First-principles data

Task: estimate the DFT (PBEsol) result for Fe3Co3IrIn in Pmmm.
Answer: atomic volume 12.5 Å3/atom

Q: What does DFT (r2SCAN) give for RuNi in R-3m, no. 166?
A: The atomic volume is 12.2 Å3/atom.